Simulation summary

According to SG4, tetragonal Au4Si in I-42m, tetragonal has a lowest Γ-point phonon frequency excluding acoustic modes (imaginary reported as negative) of 37.62 cm-1. According to TM, tetragonal Hf5Cd in P4/mmm, tetragonal (uniaxial strain ε = -1% along [100]) has a DOS near EF (about ±0.2 eV) of 1.112 states/eV per atom, an energy difference ΔE with respect to the unstrained lattice of 0.750 meV atom⁻¹ and a uniaxial tensile stress (negative in compression) of -1.162 GPa. According to DFT-HSE06, orthorhombic CuAuSb4 in Fdd2, orthorhombic has a DOS near EF (about ±0.4 eV) of 0.359 states/eV per atom and a maximum zone-centre vibrational frequency of the computational cell of 185.0 cm-1. According to r²SCAN+rVV10, monoclinic ordered Mg1.5Zn0.5CuO3 in Pm, monoclinic has an average volume per atom of 11.6 A^3/atom.